Simulation summary

Formula; Symmetry; Case; Functional; Remark; Result
TaNi3; #194; Ta-site vanadium, sublattice concentration 1/6; HSEsol; -; density of states within about 0.4 eV of the Fermi energy 0.317 states/eV per atom
Ti2FePt; #123; Ti-site Zr, sublattice concentration 1/16; DFT-r2SCAN; -; substitution energy E_sub 0.37 eV
CoAg2Al2; #107; -; DFT-PBEsol; -; "density of states within about 0.4 eV of the Fermi energy 0.496 states/eV per atom; degree of spin polarisation around E_F -6.74 %; largest atomic spin magnetic moment 0.444 Bohr magnetons"
(100)-oriented SrHfPt surface; #129; thickness t = 7.0 Å; MS0; -; vacuum work function 3.06 eV
LuFe2; #194; neutral vacant Lu site, 36-atom host supercell, Fe-rich regime; DFT-PBEsol; -; E_f 2.52 eV
(010)-oriented BaCuCrTe3 surface; #11; thickness t = 8.4 Å; r2SCAN+rVV10; doubtful: it includes the strain energy of another functional's geometry; surface energy 0.62 J m-2
ZrTi3Nb3; -; film with its surfaces parallel to the (001) planes, around 15 Å in thickness, indices relative to the ordered structure's axes, outermost Zr exchanged for Ta; DFT-PBEsol; -; "⟨d_NN⟩ 2.698 angstrom; thickness d from the bottommost to the topmost atom 13.28 angstrom; distance from a substituted site to the nearest host atom in the film 2.613 angstrom"
Mn6CoPt; #123; neutral Pt-on-Co antisite, 32-atom supercell; DFT-PBEsol; doubtful; "density of states within about 0.4 eV of the Fermi energy 0.818 states/eV per atom; degree of spin polarisation around E_F -6.67 %; total spin moment per cell 8.556 Bohr magnetons; largest atomic spin magnetic moment 2.517 Bohr magnetons"
SnGeTeS3; P1; -; DFT-r2SCAN; -; "hole eff. mass (directional harmonic avg.) 0.950 mₑ; enthalpy of mixing ΔH_mix from the I-4 end members SnGeS4 and SnGeTe4 14.62 meV atom⁻¹"
Ca2CuO2Cl2; I4/mmm; (100) surface, 7.6 Å film; MACE-MPA-0 (machine-learned potential); -; surface energy 0.61 J m-2
Mn2CoAl; #216; Al-site Cd, sublattice concentration 1/8; BEEF-vdW; doubtful: the moment doesn't fit the electron count, so bands are partly filled on this k-mesh; "total spin moment per cell 59.53 Bohr magnetons; largest atomic spin magnetic moment 3.302 Bohr magnetons"
NaCdP; F-43m; -; PET-MAD-S 1.6 (machine-learned potential); -; atomic volume 21.5 Å³/atom
(101)-oriented ZrTaC2 surface; #129; thickness t = 9.1 Å; r2SCAN+SOC; -; surface energy 3.62 J m-2
Ca4Pt4Si3Ge; R3; -; DFT (LDA); doubtful: it includes the strain energy of another functional's geometry; formation enthalpy -0.96 eV/atom
Fe3ZnC; #221; -; r2SCAN+rVV10; -; "density of states within about 0.4 eV of the Fermi energy 0.794 states/eV per atom; degree of spin polarisation around E_F -56.77 %; largest atomic spin magnetic moment 2.384 Bohr magnetons"
CdAlAsSe; R3m; (11-20) surface, 8.2 Å film; DFT-r2SCAN; -; conduction band minimum below the vacuum level 3.78 eV